Simulation summary

With HSE06 hybrid DFT, we obtain for ordered Mg2Zn1.5Cd1.5Co (R-3m) (superlattice with 1/1 periodicity) a magnetic moment of 0.29 μ_B/atom.
With DFT (PBEsol), we obtain for Ba2CoMg4Pt (C2/m) (superlattice with 2/2 periodicity) a mean interatomic distance between platinum and its 6 nearest neighbouring atoms of 2.769 angstrom and a mean interatomic distance between cobalt and its 6 nearest neighbouring atoms of 2.723 angstrom.
Calculations on CaFeNi3Ru (P6/mmm) (superlattice with 1/1 periodicity) with DFT (PBEsol) yield a magnetic moment of 0.73 μ_B/atom.
With r2SCAN meta-GGA, we obtain for CoCu2IrPt2 (C2/m) (superlattice with 1/1 periodicity) an electronic density of states near the Fermi level (within about 0.4 eV) of 0.696 states/eV per atom, a spin polarization near the Fermi level of -37.46 % and a largest single-site spin moment (m_max) of 2.143 μB.
With HSE06 hybrid DFT, we obtain for KNaPo (P4/nmm) an energy at which optical absorption first reaches 10 per micrometre of 3.154 eV, an index of refraction at 193 nm of 1.334 and an imaginary part of the refractive index at 193 nm of 1.667.
With DFT (PBEsol), we obtain for NiPdAl (P4/nbm) (2 + 2 superlattice) an electronic density of states near the Fermi level (within about 0.4 eV) of 0.571 states/eV per atom.
Calculations on ordered RbSr0.5Ca0.5As (P-4m2) with SCAN yield a formation energy from the elements of -0.95 eV atom⁻¹.
With DFT (PBEsol), we obtain for CoCr6Rh (Pm-3) (superlattice with 1/1 periodicity) a mean atomic volume of 11.5 Å^3/atom.
With r2SCAN meta-GGA, we obtain for TaMoVCrC2 (Pm) (1 + 1 superlattice) a formation energy from the elements of -0.33 eV atom⁻¹.
With DFT (PBEsol), we obtain for KSTl (Pnma) a mean atomic volume of 29.0 Å^3/atom.
Calculations on FeMnMoV4W (Pmm2) (superlattice with 1/1 periodicity) with HSE06 hybrid DFT yield a mean atomic volume of 12.9 Å^3/atom.
With r2SCAN meta-GGA, we obtain for SrPtSnSiGe (P4mm) (1 + 1 superlattice) an electronic density of states near the Fermi level (within about 0.4 eV) of 0.283 states/eV per atom.
Calculations on AgCuNb10 (Cmmm) (superlattice with 1/1 periodicity) with DFT (PBEsol) yield a mean atomic volume of 16.9 Å^3/atom.
Calculations on TiNb (P-3m1) (2 + 2 superlattice) with HSE06 hybrid DFT yield an electronic density of states near the Fermi level (within about 0.4 eV) of 0.972 states/eV per atom.
Calculations on Al3CoNi2PtRu (R3m) (superlattice with 2/2 periodicity) with r2SCAN meta-GGA yield an electronic density of states near the Fermi level (within about 0.4 eV) of 0.547 states/eV per atom, a spin polarization near the Fermi level of -30.78 % and a largest single-site spin moment (m_max) of 2.108 μB.
With HSE06 hybrid DFT, we obtain for As2Mg2Zn (P3m1) a calculated band gap Eg of 1.05 eV.